DFT results

compound	system	theory	result
isolated neutral F–Ni atom pair	energetically lowest electronic state obtained	scalar-relativistic r²SCAN	highest occupied one-electron energy level at an internuclear separation of 0.4 Å -6.15 eV; highest occupied one-electron energy level at an internuclear separation of 0.45 Å -6.30 eV; highest occupied one-electron energy level at an internuclear separation of 0.5 Å -6.43 eV; highest occupied one-electron energy level at an internuclear separation of 0.6 Å -5.80 eV; highest occupied one-electron energy level at an internuclear separation of 0.7 Å -5.46 eV; highest occupied one-electron energy level at an internuclear separation of 0.8 Å -5.03 eV
an isolated pair of neutral Fe and Y atoms	lowest electronic state found	scalar-relativistic r²SCAN	highest occupied one-electron energy level at an internuclear separation of 0.6 Å -2.98 eV; highest occupied one-electron energy level at an internuclear separation of 0.7 Å -2.87 eV; highest occupied one-electron energy level at an internuclear separation of 0.8 Å -2.97 eV; highest occupied one-electron energy level at an internuclear separation of 0.9 Å -2.95 eV; highest occupied one-electron energy level at an internuclear separation of 1 Å -2.91 eV; highest occupied one-electron energy level at an internuclear separation of 1.1 Å -2.89 eV
isolated neutral Se–Sn atom pair	energetically lowest electronic state obtained	scalar-relativistic r²SCAN	highest occupied one-electron energy level at an internuclear separation of 1.3 Å -4.35 eV; highest occupied one-electron energy level at an internuclear separation of 1.4 Å -4.69 eV; highest occupied one-electron energy level at an internuclear separation of 1.5 Å -5.02 eV; highest occupied one-electron energy level at an internuclear separation of 1.6 Å -5.33 eV; highest occupied one-electron energy level at an internuclear separation of 1.8 Å -5.86 eV; highest occupied one-electron energy level at an internuclear separation of 2 Å -6.25 eV
an isolated pair of neutral Co and I atoms	lowest electronic state found	scalar-relativistic r²SCAN	highest occupied one-electron energy level at an internuclear separation of 0.7 Å -6.20 eV; highest occupied one-electron energy level at an internuclear separation of 0.8 Å -5.66 eV; highest occupied one-electron energy level at an internuclear separation of 0.9 Å -6.01 eV; highest occupied one-electron energy level at an internuclear separation of 1 Å -6.30 eV; highest occupied one-electron energy level at an internuclear separation of 1.1 Å -5.69 eV; highest occupied one-electron energy level at an internuclear separation of 1.2 Å -5.17 eV
isolated neutral Ar–In atom pair	energetically lowest electronic state obtained	scalar-relativistic r²SCAN	highest occupied one-electron energy level at an internuclear separation of 0.25 Å -3.17 eV; highest occupied one-electron energy level at an internuclear separation of 0.3 Å -2.97 eV; highest occupied one-electron energy level at an internuclear separation of 0.35 Å -4.80 eV; highest occupied one-electron energy level at an internuclear separation of 0.4 Å -2.24 eV; highest occupied one-electron energy level at an internuclear separation of 0.45 Å -2.13 eV; highest occupied one-electron energy level at an internuclear separation of 0.5 Å -2.29 eV
isolated neutral Ge–W atom pair	energetically lowest electronic state obtained	scalar-relativistic r²SCAN	highest occupied one-electron energy level at an internuclear separation of 0.35 Å -5.68 eV; highest occupied one-electron energy level at an internuclear separation of 0.4 Å -5.27 eV; highest occupied one-electron energy level at an internuclear separation of 0.45 Å -5.20 eV; highest occupied one-electron energy level at an internuclear separation of 0.5 Å -5.13 eV; highest occupied one-electron energy level at an internuclear separation of 0.6 Å -5.59 eV; highest occupied one-electron energy level at an internuclear separation of 0.7 Å -5.58 eV
isolated neutral B–Ag atom pair	energetically lowest electronic state obtained	scalar-relativistic r²SCAN	highest occupied one-electron energy level at an internuclear separation of 0.125 Å -6.01 eV; highest occupied one-electron energy level at an internuclear separation of 0.15 Å -6.03 eV; highest occupied one-electron energy level at an internuclear separation of 0.2 Å -5.28 eV; highest occupied one-electron energy level at an internuclear separation of 0.25 Å -4.46 eV; highest occupied one-electron energy level at an internuclear separation of 0.3 Å -4.57 eV; highest occupied one-electron energy level at an internuclear separation of 0.35 Å -4.74 eV
isolated neutral Na–Mg atom pair	energetically lowest electronic state obtained	scalar-relativistic r²SCAN	highest occupied one-electron energy level at an internuclear separation of 1.4 Å -2.86 eV; highest occupied one-electron energy level at an internuclear separation of 1.5 Å -2.81 eV; highest occupied one-electron energy level at an internuclear separation of 1.6 Å -2.75 eV; highest occupied one-electron energy level at an internuclear separation of 1.8 Å -2.92 eV; highest occupied one-electron energy level at an internuclear separation of 2 Å -2.90 eV; highest occupied one-electron energy level at an internuclear separation of 2.2 Å -2.89 eV